Calculated properties

r2SCAN predicts that FeSeS (space group Pmn21) has a density-of-states mass of conduction electrons of 3.7 mₑ, an effective density of states in the conduction band at 300 K of 1.8e+20 cm⁻³, an energy separation between the two lowest conduction bands of 0.00 eV, a hole effective mass mh* of 0.98 mₑ, a hole density-of-states effective mass of 1.6 mₑ and an effective valence band density of states (300 K) of 5e+19 cm⁻³.

r2SCAN predicts that CaCuGa2Al (space group I-4m2) has an imaginary dielectric function ε2 (interband only) at 3 eV of 12 and an imaginary dielectric function ε2 (interband only) at 5 eV of 6.9.

r2SCAN predicts that Bi1 Pt9 Zr2 (space group P4/mmm) has a modulus of the bismuth nuclear quadrupole coupling e²Qq/h of 190 MHz and a maximum bismuth nuclear quadrupole resonance (NQR) frequency of 31.6 MHz.

r2SCAN predicts that HfAgZn2 (space group Cmcm) has a CIE 1976 lightness of 79, an a* value of -2, a b* (CIELAB color) of 0.00 and a chroma in the CIE L*a*b* colour space of 2.